* Ti₃Ga(100) slab [Pmmn, #59], film thickness 9.2 Å: WC work function φ 4.34 eV
* SrCa₂Zn₂(100) slab [Cmmm, #65], film thickness 4.4 Å: HSE06 hybrid DFT work function φ 2.76 eV
* Fe₂Pd₅(001) slab [C2/c, #15], film thickness 7.0 Å: HISS work function φ 4.61 eV
* Ti₂Ru(110) slab [Cmcm, #63], film thickness 8.9 Å: r2SCAN meta-GGA work function φ 3.50 eV
* CrAl₈(001) slab [I4/mmm, #139], film thickness 7.8 Å: r2SCAN meta-GGA work function φ 4.43 eV
* Ti₂ZnAl₃, (100) thin film, ≈8-Å-thick layer with the outermost Al substituted by Ga, indices in the ordered crystal's lattice basis: WC work function φ 3.79 eV
* cerium dicarbide, (110) thin film, approx. thickness 10 Å, Ca instead of the outermost Ce: vdW-DF2 work function φ 3.37 eV
* Zr2In [C2/m], (001) surface, 13.8 Å film: r2SCAN meta-GGA work function φ 3.61 eV
* BaPd₂Al₅(010) slab [Immm, #71], film thickness 18.3 Å: r2SCAN+SOC work function φ 3.41 eV
* Zr₄AuGa(101) slab [P4/mcc, #124], film thickness 8.4 Å: r2SCAN+SOC work function φ 3.65 eV
* Zr₂NbRh(110) slab [P4/mmm, #123], film thickness 4.7 Å: DFT (PBEsol) work function φ 3.82 eV
* Hf₅MnFe₄(110) slab [P4/mmm, #123], film thickness 8.8 Å: HSE06 hybrid DFT (remark: doubtful) work function φ 4.38 eV
* HfMoGe(001) slab [Pnma, #62], film thickness 4.1 Å: HSE06 hybrid DFT work function φ 4.48 eV
* MnAu₈Cu₂(001) slab [C2/m, #12], film thickness 12.1 Å: AM05 work function φ 4.38 eV
* Sc₄Ru₃Ga(101̄0) slab [R3̄m, #166], film thickness 5.2 Å: r2SCAN+SOC work function φ 3.51 eV
* Y₂IrNi(010) slab [P2₁/m, #11], film thickness 4.1 Å: r2SCAN+rVV10 work function φ 3.32 eV